GdTaO4 in P2/c, V substituting for Ta, 1 in 4; GGA-PBEsol; cell spin magnetic moment: 28 Bohr magnetons; largest local spin magnetic moment μ_spin: 6.871 Bohr magnetons